First-principles data

clean Cu(111) surface after addition of 1.5 F/nm², recoil ejection of CuF from the surface, kick along the outward normal to the group CuF as a whole with ligands that it shared with its neighbours, which has 9 Cu-Cu and 2 F-Cu bonds to the surface and whose Cu lies 1.40 Å below the highest atom, 0.66 nm² cell at 0 K, one trajectory after a recoil of 5.423 eV / r2SCAN molecular dynamics (remark: may be off, as the trajectory didn't conserve energy well) / magnetisation integrated within the CuF group's atomic spheres at t = 15.36 fs: 0.00 Bohr magnetons / magnetisation integrated within the CuF group's atomic spheres at t = 30.81 fs: 0.00 Bohr magnetons / magnetisation integrated within the CuF group's atomic spheres at t = 47.17 fs: 0.00 Bohr magnetons / magnetisation integrated within the CuF group's atomic spheres at t = 66.33 fs: 0.00 Bohr magnetons / magnetisation integrated within the CuF group's atomic spheres at t = 89.22 fs: 0.00 Bohr magnetons / magnetisation integrated within the CuF group's atomic spheres at t = 115.37 fs: 0.00 Bohr magnetons